Calculated properties

1. Al_4 on unpassivated Si(100) p(2×2) (buckled-dimer reconstruction), lowest flat-lying form: r2SCAN+rVV10 (remark: the flat form isn't level) shortest Al-Al distance within the cluster 2.57 Å, shortest distance to a surface Si atom 2.44 Å, net Bader charge on the cluster 3.40 e, net Hirshfeld spin moment on the cluster 0.0 μB, adhesion energy against the free cluster frozen in this shape (positive if bound) 9.88 eV
2. zinc-blende AlAs [F-43m], interstitial Fe, neutral, 2 unpaired electrons, 1e20 defects/cm³: r2SCAN + T-matrix and Boltzmann transport (remark: this method missed its lab check; leaves out scattering by the defect's spin or reorientation) reduction of the lattice thermal conductivity at 300 K 50 %, added thermal resistivity at 300 K 9.9 m K/kW
3. bare C54-TiSi2(001), Ga atom (bonded to 3 C, and to Si and Ti of the surface) of intact adsorbed GaMe3, coverage 0.64 per nm²: RPBE ΔSCF on r2SCAN+rVV10 geometries (remark: its lab check passed, but had no case like this; the thin slab distorts; the surface is metastable, as it has a lower form; its calibration, in a metal, may not carry over; at best metastable, as a reacted form is lower) core-level Ga 2p3/2 binding energy (from the Fermi level, calibrated to one measured line) 1116.25 eV
4. reaction Ti(N(CH3)2)(NH3)* → Ti(N(CH3)2)* + NH3* on N/Ti-terminated TiN(100): rev-vdW-DF2 (remark: this method puts whole depositions too far uphill) reaction energy (each species adsorbed separately) 0.40 eV